Ag<sub>3</sub>TeS<sub>3</sub> (P2<sub>1</sub>/m), (001) facet, 8.1 Å thick by rev-vdW-DF2 -> WF 5.12 eV
CrMo (Fd-3m), (311) facet, 5.4 Å thick by GGA-PBEsol -> WF 4.12 eV
Co5Ni (P-62m), (10-10) surface, 14.8 Å film by r2SCAN+rVV10 -> WF 4.48 eV
In<sub>3</sub>Rh<sub>2</sub>La<sub>3</sub> (P-62m), (10-10) facet, 19.8 Å thick by SCAN+rVV10 -> WF 2.63 eV